Simulation summary

gas-phase fragmentation [Ni(C<sub>2</sub>H<sub>4</sub>)(CO)<sub>3</sub>]⁺ → [Ni(CO)<sub>3</sub>]⁺ + C<sub>2</sub>H<sub>4</sub> | ωB97M-V//ωB97X-D3(BJ) (remark: not checked against measurements; far from the other functionals; the double hybrid and the other functionals disagree) | dissociation energy at 0 K: 1.02 eV
bare NiAl(110), N atom (bonded to 2 H and C, and to Al of the surface) of intact adsorbed aniline, coverage 1.08 per nm² | RPBE ΔSCF on r2SCAN+rVV10 geometries (remark: its lab check passed, but had no case like this) | core-level N 1s binding energy (from the Fermi level, calibrated to one measured line): 400.50 eV
Na_i in amorphous Ta<sub>3</sub>N<sub>5</sub>, defect charge +1, ensemble average over cells | r2SCAN+rVV10 on r2SCAN geometries (remark: not checked against measurements; a learned potential made the glass) | barrier to migrate 10 Å from its lowest site: 3.91 eV
C40 VSi<sub>2</sub> | RPBE + Boltzmann transport (remark: the same calculation in r2SCAN missed its lab check) | phonon-limited resistivity at 295 K (along a): 67.5 μΩ cm | phonon-limited resistivity at 295 K (along c): 36.0 μΩ cm | phonon-limited resistivity at 295 K (averaged over directions): 52.3 μΩ cm
B(GeH<sub>3</sub>)Cl⁻ + Cl dissociation channel of electron attachment to an isolated B(GeH<sub>3</sub>)Cl<sub>2</sub> molecule | B2GP-PLYP-D3(BJ)//ωB97X-D3(BJ) (remark: not checked against measurements; a ground state's spin is unsure) | thermochemical threshold energy at 0 K: 4.08 eV
gas-phase dissociative electron attachment e⁻ + W(NtBu) → W + NtBu⁻ | ωB97M-V//ωB97X-D3(BJ) (remark: not checked against measurements; a ground state's spin is unsure) | thermochemical threshold energy at 0 K: 5.08 eV
corundum (Al<sub>2</sub>O<sub>3</sub>), La substitutional on Al adjacent to an O vacancy (LaAl–VO), charge 0, atom: O with 3 Al at 1.83 to 1.92 Å and 1 La at 2.58 Å, 2.6 Å from the defect | HSE06 ΔSCF on r2SCAN geometries (remark: such values missed their lab check) | core-level O 1s binding-energy shift (relative to the perfect crystal): -0.67 eV
pair of neutral P and Zn atoms in vacuum, lowest state found, E(AB) − E(A) − E(B) | scalar-relativistic Hartree-Fock (remark: not checked against measurements) | interaction energy (1.8 Å apart): 2.996 eV | interaction energy (2 Å apart): 1.085 eV | interaction energy (2.2 Å apart): 0.317 eV
gas-phase dissociative ionization e⁻ + GeCl4(py) → GeCl3(py)⁺ + Cl + 2 e⁻, py: pyridine | ωB97M-V//ωB97X-D3(BJ) (remark: not checked against measurements) | thermochemical threshold energy at 0 K: 9.12 eV
Mg at the Σ5 (310)[001] symmetric tilt grain boundary in fcc Cu, substituting for Cu, 2.47 solute atoms per nm² | r²SCAN | shortest Mg-Cu distance: 2.68 Å | Bader charge of the Mg solute: 1.60 e | expansion normal to the boundary, relative to the clean one: 0.09 Å
appearance of Br⁺ from gaseous SnHBr<sub>3</sub> under electron impact (co-products: SnHBr<sub>2</sub> + 2 e⁻) | ωB97M-V//ωB97X-D3(BJ) (remark: not checked against measurements) | thermochemical threshold energy at 0 K: 14.79 eV
gaseous GeH(NMe2), name: (dimethylamido)hydridogermanium | ωB97M-V without VV10//ωB97X-D3(BJ) (remark: not checked against measurements) | mean static electronic polarizability: 10.6 Å³
Mo thermal ALD on Mo(321) with MoO<sub>2</sub>Cl<sub>2</sub> as the precursor and NH<sub>3</sub> as the co-reactant, doses: 10 Pa for 2 s then 100 Pa for 10 s, with 5 s purges | a mean-field microkinetic model on r2SCAN+rVV10//rev-vdW-DF2 (worse than guessing on published processes) (remark: this model missed its lab check; every site acts as a step edge in the model; saturation is unsure, as dense layers rebuild the surface; no growth of Mo, with solid MoO2 favoured; that may be false, as this functional puts deposition too far uphill) | net Mo growth per cycle (300 °C): 0.00 atoms/nm² | net Mo growth per cycle (400 °C): 0.00 atoms/nm²
diamond cubic Si, substitutional Nb (NbSi), at the chemical-potential limit giving the lowest formation energy, Δμ(Nb) = -1.6 eV, Δμ(Si) = 0 eV (elemental references) | r2SCAN with HSE06 band edges (remark: not checked against measurements) | formation energy with Fermi level at valence band top (charge +1): 4.31 eV | formation energy with Fermi level at valence band top (charge 0): 4.73 eV | formation energy with Fermi level at valence band top (charge -1): 5.44 eV | formation energy with Fermi level in mid gap: 4.73 eV
cubic Ta in Im-3m, cubic, under uniaxial tension along [210], all other stress components relaxed | r²SCAN | transverse strain (perpendicular to the load and to [001], at 15% tensile strain): -1.3 % | transverse strain (perpendicular to the load and to [001], at 17.5% tensile strain): -2.1 % | transverse strain (perpendicular to the load and to [001], at 18.8% tensile strain): -2.5 % | transverse strain (perpendicular to the load and to [001], at 20% tensile strain): -2.8 %
atomic nitrogen on Rh(110), 1.6 × 10¹⁴ N atoms/cm², lowest-energy position | BEEF-vdW on rescaled rev-vdW-DF2 geometries (remark: the same calculation in rev-vdW-DF2 missed its lab check on pure metals) | adsorption energy (N taken from gaseous NH3 minus 3/2 H2, negative if exothermic): 0.76 eV